First-principles data

A (100)-oriented surface of Mg4RhNi (I422) (thickness t = 12.4 Å) was studied in r2SCAN meta-GGA, where its work function φ equals 3.47 eV.
A (100)-oriented surface of RuCo2CuAl4 (I4/mmm) (thickness t = 3.9 Å) was studied in r2SCAN meta-GGA, where its work function φ equals 4.73 eV.
A (010)-oriented surface of Ba2AgIn2 (C2/m) (thickness t = 7.8 Å) was studied in DFT (PBEsol), where its work function φ equals 2.44 eV.
Within HSE06 hybrid DFT, a (110) slab of WIr2Al (roughly 10 angstroms thick) is found to have a work function φ of 4.79 eV.
A (100)-oriented surface of CaZn2GaSi (I-4m2) (thickness t = 4.0 Å) was studied in r2SCAN meta-GGA, where its work function φ equals 4.28 eV.
Within HSE06 hybrid DFT, a (100)-oriented surface of EuNiGe3 (I4mm) (thickness t = 4.3 Å) is found to have a work function φ of 4.22 eV.
Within vdW-DF-cx, the (100) surface of Au4Cu (I4/m) (9.6 Å film) is found to have a work function φ of 5.00 eV.
Within HSE06 hybrid DFT, a (10-10)-oriented surface of WCo (R-3m) (thickness t = 4.6 Å) (remark: doubtful) is found to have a work function φ of 4.60 eV.